1. ScZrCoSi2 (C2/m): r2SCAN meta-GGA energy of formation -0.9 eV/atom
2. tetragonal Cu8V (I4/mmm), uniaxial strain ∥ [001]: +3%: HSE06 hybrid DFT (remark: not the ground state) density of states within about 0.2 eV of the Fermi level 0.266 states/eV per atom, spin polarisation near the Fermi level 5.77 %, largest spin moment on one atom 2.320 μB
3. BaV3O8 (C2/m), -1% biaxial strain in the (001) plane: PET-OMat-S (machine-learned potential) volume 16 Å³/atom
4. HfAuGeSi (P4/nmm), on the lattice of HfCuGeSi: HSE06 hybrid DFT calculated band gap 0.0 eV
5. tetragonal GaAu4Mg3 (P4/mmm): MACE-MPA-0 (machine-learned potential) lowest optical phonon at the zone centre (negative if imaginary) 27.73 cm⁻¹
6. tetragonal Cu5AgMo2Ti2 (P4mm): WC net moment 0.0 μB/atom
7. cubic AgPt4Mg (F-43m): DFT (PBEsol) bulk modulus 186 GPa
8. Ni3Au2AgSb2 (Amm2): PET-OMat-S (machine-learned potential) volume 17 Å³/atom